DFT results

Crystal & Case & Functional & Remark & Result \\
\hline
O vacancy in amorphous Al2O3 stack with Pt(111) electrodes & amorphous Al2O3 region, 9.0 Å away from the last atomic plane of the electrode at interface 2, bonded to 3×Al, 9.9×10¹³ cm⁻² & hybrid DFT (HSE06) & one site in one model; the charge is unsure; run without spin & equilibrium defect charge state at the electrode's Fermi level 2 e \\
F_O in the TiN(001)–m-ZrO2(010)–TiN(001) capacitor stack with 5.5 surplus O per nm² & in monoclinic ZrO2, 4.6 Å from the outermost electrode layer at interface 1, site with 3 Zr nearest neighbours, areal density 9.2×10¹³ cm⁻² & DFT (r2SCAN) & one site in one model & equilibrium defect charge state at the electrode's Fermi level 1 e; Bader charge transfer from defect to electrode, in electrons gained by the electrode 0.37; Bader charge of the F atom -0.81 e; length of the shortest bond formed by the F atom, with Zr 2.2 Å \\
F-substituted O site in an a-Al2O3 stack with TaN(001) electrodes on both sides and 4.8 more O per square nanometre & amorphous Al2O3 region, 8.9 Å away from the last atomic plane of the electrode at interface 1, bonded to 3×Al, 8.0×10¹³ cm⁻² & hybrid DFT (HSE06) & one site in one model & equilibrium defect charge state at the electrode's Fermi level 1 e; Bader charge transfer from defect to electrode, in electrons gained by the electrode 0.45; length of the shortest bond formed by the F atom, with Al 1.81 Å; Bader charge of the F atom -0.94 e \\
H on O's site in a stack of amorphous HfO2 between TiN(001) electrodes with 5.2 more O per nm² & 9.5 Å from the electrode's outer plane at interface 1, in the amorphous HfO2, at a site bonded to 4 Hf, 8.6×10¹³ per cm² & hybrid DFT (HSE06) & one site in one model & equilibrium defect charge state at the electrode's Fermi level 1 e; Bader charge transfer from defect to electrode, in electrons gained by the electrode 0.40; length of the shortest bond formed by the H atom, with Hf 2.11 Å; Bader charge of the H atom -0.65 e \\
Mo(110)/m-HfO2(010)/Mo(110) stack with an interstitial H & in m-HfO2, 10.2 Å from the electrode surface plane at interface 1, areal density 9.4×10¹³ cm⁻² & DFT (r2SCAN) & one site in one model & equilibrium defect charge state at the electrode's Fermi level -1 e; Bader charge transfer from defect to electrode, in electrons gained by the electrode -0.23; Bader charge of the H atom -0.53 e; length of the shortest bond formed by the H atom, with Hf 1.96 Å \\
an O vacancy in a stack of amorphous SiO2 between Mo(110) electrodes with 1.8 more O per nm² & 8.1 Å from the electrode's outer plane at interface 1, in the amorphous SiO2, at a site bonded to 2 Si, 8.9×10¹³ per cm² & LAK & one site in one model & equilibrium defect charge state at the electrode's Fermi level 0.00 e; Bader charge transfer from defect to electrode, in electrons gained by the electrode 0.02 \\
O vacancy in an W(110)/amorphous Al2O3/W(110) stack with 6.2 more O per nm² & amorphous Al2O3 region, 7.9 Å away from the last atomic plane of the electrode at interface 2, bonded to 3×Al, 8.8×10¹³ cm⁻² & DFT (r2SCAN) & one site in one model & equilibrium defect charge state at the electrode's Fermi level 2 e; minimum Al–Al separation across the vacancy 3.09 Å \\
F_O defect in a W(110)/m-HfO2(010)/W(110) MIM structure with 5.6 additional O atoms per nm² & in monoclinic HfO2, 9.9 Å from the outermost electrode layer at interface 1, site with 3 Hf nearest neighbours, areal density 9.4×10¹³ cm⁻² & DFT (r2SCAN) & one site in one model & equilibrium defect charge state at the electrode's Fermi level 1 e; Bader charge transfer from defect to electrode, in electrons gained by the electrode 0.39; Bader charge of the F atom -0.81 e; length of the shortest bond formed by the F atom, with Hf 2.15 Å \\
interstitial H in a stack of amorphous Al2O3 between Mo(110) electrodes & 9.0 Å from the electrode's outer plane at interface 2, in the amorphous Al2O3, 8.9×10¹³ per cm² & LAK & one site in one model & equilibrium defect charge state at the electrode's Fermi level 1 e \\
an O vacancy in a stack of monoclinic HfO2(001) between TaC(001) electrodes & 9.0 Å from the electrode's outer plane at interface 1, in the monoclinic HfO2, at a site bonded to 3 Hf, 7.5×10¹³ per cm² & LAK & one site in one model & equilibrium defect charge state at the electrode's Fermi level 0.00 e; Bader charge transfer from defect to electrode, in electrons gained by the electrode -0.01 \\
N on O's site in a stack of orthorhombic Hf0.5Zr0.5O2 between W(001) electrodes & 9.0 Å from the electrode's outer plane at interface 2, in the orthorhombic Hf0.5Zr0.5O2, at a site bonded to 1 Hf + 2 Zr, 7.5×10¹³ per cm² & hybrid DFT (HSE06) & one site in one model & equilibrium defect charge state at the electrode's Fermi level -1 e; Bader charge transfer from defect to electrode, in electrons gained by the electrode -0.21; length of the shortest bond formed by the N atom, with Zr 2.01 Å; Bader charge of the N atom -1.70 e \\
H on O's site in a stack of monoclinic HfO2(001) between Ti3AlC(001) electrodes & 8.7 Å from the electrode's outer plane at interface 1, in the monoclinic HfO2, at a site bonded to 3 Hf, 7.5×10¹³ per cm² & hybrid DFT (HSE06) & one site in one model; run without spin & equilibrium defect charge state at the electrode's Fermi level 1 e; Bader charge transfer from defect to electrode, in electrons gained by the electrode 0.15; length of the shortest bond formed by the H atom, with Hf 2.13 Å; Bader charge of the H atom -0.64 e \\
O site occupied by F in a stack of amorphous SiO2 between two Ru(0001) contacts with an extra 1.1 O per nm² & amorphous SiO2 region, 7.2 Å away from the last atomic plane of the electrode at interface 1, bonded to 2×Si, 10.5×10¹³ cm⁻² & LAK & one site in one model & equilibrium defect charge state at the electrode's Fermi level 0.00 e; Bader charge transfer from defect to electrode, in electrons gained by the electrode 0.02; Bader charge of the F atom -0.88 e \\
F substituting for O in amorphous Al2O3 sandwiched between Ru(0001) electrodes & amorphous Al2O3 region, 8.2 Å away from the last atomic plane of the electrode at interface 1, bonded to 3×Al, 10.5×10¹³ cm⁻² & DFT (r2SCAN) & one site in one model; includes another atom's leaving its site; the charge is unsure & equilibrium defect charge state at the electrode's Fermi level 1 e \\
F in place of O in a stack of (010) monoclinic HfO2 between (111) Pt electrodes & in monoclinic HfO2, 9.7 Å from the outermost electrode layer at interface 1, site with 3 Hf nearest neighbours, areal density 9.4×10¹³ cm⁻² & DFT (r2SCAN) & one site in one model & equilibrium defect charge state at the electrode's Fermi level 1 e; Bader charge transfer from defect to electrode, in electrons gained by the electrode 0.39; Bader charge of the F atom -0.81 e; length of the shortest bond formed by the F atom, with Hf 2.16 Å \\
O vacancy in amorphous SiO2 stack with TiN(001) electrodes and 1.7 extra O per nm² & amorphous SiO2 region, 8.3 Å away from the last atomic plane of the electrode at interface 2, bonded to 2×Si, 8.6×10¹³ cm⁻² & hybrid DFT (HSE06) & one site in one model & equilibrium defect charge state at the electrode's Fermi level 0.00 e; Bader charge transfer from defect to electrode, in electrons gained by the electrode 0.00; minimum Si–Si separation across the vacancy 2.78 Å \\
O vacancy in amorphous Ta2O5 stack with TiN(001) electrodes and 5.2 extra O per nm² & amorphous Ta2O5 region, 8.6 Å away from the last atomic plane of the electrode at interface 1, bonded to 3×Ta, 8.6×10¹³ cm⁻² & hybrid DFT (HSE06) & one site in one model & equilibrium defect charge state at the electrode's Fermi level 2 e; Bader charge transfer from defect to electrode, in electrons gained by the electrode 0.66; minimum Ta–Ta separation across the vacancy 3.72 Å \\
O vacancy in amorphous SiO2 stack with TaN(001) electrodes and 4.0 extra O per nm² & amorphous SiO2 region, 7.6 Å away from the last atomic plane of the electrode at interface 1, bonded to 2×Si, 8.0×10¹³ cm⁻² & LAK & one site in one model & equilibrium defect charge state at the electrode's Fermi level 0.00 e; Bader charge transfer from defect to electrode, in electrons gained by the electrode 0.01 \\
O vacancy in amorphous HfO2 stack with Ru(0001) electrodes & amorphous HfO2 region, 7.3 Å away from the last atomic plane of the electrode at interface 2, bonded to 4×Hf, 10.5×10¹³ cm⁻² & LAK & one site in one model; includes another atom's leaving its site & equilibrium defect charge state at the electrode's Fermi level 2 e; Bader charge transfer from defect to electrode, in electrons gained by the electrode 0.81 \\
interstitial H in a stack of amorphous Al2O3 between TiN(001) electrodes with 5.2 more O per nm² & 8.4 Å from the electrode's outer plane at interface 1, in the amorphous Al2O3, 8.6×10¹³ per cm² & LAK & one site in one model & equilibrium defect charge state at the electrode's Fermi level 1 e; Bader charge transfer from defect to electrode, in electrons gained by the electrode 0.38; Bader charge of the H atom 0.62 e \\